DFT results

We ran r²SCAN+rVV10 on Zr(NMe2)4 adsorbed on 4H-SiC(0001), with one OH on each top Si atom (coverage 1.02 per nm², intact) (remark: an idealized termination; at best metastable, as a reacted form is lower in r2SCAN+rVV10) and found that its closest bonding distance of adsorbate Zr to surface O is 2.57 angstrom, its shortest O-H···N hydrogen bond length, from surface H to acceptor N is 1.57 angstrom, its largest-magnitude change in Zr-N bond length on adsorption (signed) is 0.086 angstrom, its largest-magnitude change in C-N bond length on adsorption (signed) is 0.018 angstrom and its largest-magnitude change in C-H bond length on adsorption (signed) is -0.010 angstrom. We ran r²SCAN+rVV10 on ZrCl₄ on am-SiO₂ with a surface OH concentration of 4.1×10¹⁴ cm⁻² (0.69 intact molecules per nm²) (remark: distant slab atoms move, so it may depend on the cell's size; one small patch, and a learned potential made the glass; the surface is metastable, as it has a lower form) and found that its closest bonding distance of adsorbate Zr to surface O is 2.33 angstrom, its shortest O-H···Cl hydrogen bond length, from surface H to acceptor Cl is 2.39 angstrom and its largest-magnitude change in Zr-Cl bond length on adsorption (signed) is 0.115 angstrom. We ran r²SCAN+rVV10 on Zr(NMe2)4 adsorbed on Si(100)-(2×1), with one OH and one H on each dimer, and every OH on the same side of the row (0.85 intact molecules per nm²) (remark: at best metastable, as a reacted form is lower in r2SCAN+rVV10) and found that its closest bonding distance of adsorbate Zr to surface O is 2.43 angstrom, its shortest O-H···N hydrogen bond length, from surface H to acceptor N is 1.61 angstrom, its largest-magnitude change in Zr-N bond length on adsorption (signed) is 0.089 angstrom and its largest-magnitude change in C-N bond length on adsorption (signed) is 0.020 angstrom. When Zr(NMe2)4 adsorbed on W(110), with half a layer of O in threefold hollows (2×1) (0.88 intact molecules per nm²) is calculated with vdW-DF2 (remark: partly dissociated, with a bond stretched by over 18%), the closest bonding distance of adsorbate Zr to surface O is 2.29 angstrom. When ZrCp(NMe2)3 adsorbed on bare α-Al2O3(0001) (0.73 intact molecules per nm²) is calculated with r²SCAN+rVV10 (remark: partly dissociated, with a bond stretched by over 18%; at best metastable, as a reacted form is lower in r2SCAN+rVV10), the closest bonding distance of adsorbate Zr to surface O is 2.11 angstrom, the closest bonding distance of adsorbate C to surface Al is 2.13 angstrom, the closest bonding distance of adsorbate N to surface Al is 1.91 angstrom, the largest-magnitude change in Zr-C bond length on adsorption (signed) is 1.832 angstrom, the largest-magnitude change in Zr-N bond length on adsorption (signed) is 0.377 angstrom and the largest Δd(C-C) on adsorption is 0.050 angstrom. When Zr(NMe2)4 adsorbed on TiN(111), with a full layer of O in the places of the next N (coverage 0.68 per nm², intact) is calculated with r²SCAN+rVV10 (remark: partly dissociated, with a bond stretched by over 18%; an idealized termination; at best metastable, as a reacted form is lower in r2SCAN+rVV10; a bond of the surface opens), the closest bonding distance of adsorbate Zr to surface O is 2.17 angstrom, the closest bonding distance of adsorbate N to surface Ti is 1.97 angstrom, the largest-magnitude change in Zr-N bond length on adsorption (signed) is 0.483 angstrom, the largest-magnitude change in C-N bond length on adsorption (signed) is 0.032 angstrom and the largest-magnitude change in C-H bond length on adsorption (signed) is -0.012 angstrom. When Zr(NMe2)4 adsorbed on hydroxylated rutile SnO2(110), with 4.7 terminal OH and 4.7 bridging OH per nm² (0.78 intact molecules per nm²) is calculated with r²SCAN+rVV10 (remark: the gap nearly closes, so it's sensitive to the cell and method; at best metastable, as a reacted form is lower in r2SCAN+rVV10), the closest bonding distance of adsorbate Zr to surface O is 2.27 angstrom, the shortest O-H···N hydrogen bond length, from surface H to acceptor N is 2.00 angstrom, the largest-magnitude change in Zr-N bond length on adsorption (signed) is 0.139 angstrom and the largest-magnitude change in C-N bond length on adsorption (signed) is -0.012 angstrom.